Simulation summary

Ni8Ir15Au4 (space group C2/m) / DFT-r2SCAN / bulk modulus 255 GPa
Rh20As3P8 (space group No. 123) / DFT-r2SCAN / bulk modulus 188 GPa